DFT results

ordered Hf0.75Zr0.25O2 (#115)
functional: r2SCAN meta-GGA
remark: doubtful: it includes the strain energy of another functional's geometry
formation enthalpy: -3.84 eV atom⁻¹

RbCaInP2 (rubidium calcium indium phosphide) (#115)
functional: DFT (PBEsol)
formation enthalpy: -0.53 eV atom⁻¹